Computed values

clean Si(001)-2×1, strained by −3.0% in its plane, reaction Sb (adatom) + Si (top layer) → Sb (top layer) + Si (adatom) (incorporation of an adatom), computational cell spanning 2.22 nm^2 by r²SCAN+rVV10 → mean length of the Sb atom's bonds to the host (as an adatom) 2.61 Å, mean length of the Sb atom's bonds to the host (in the top layer) 2.61 Å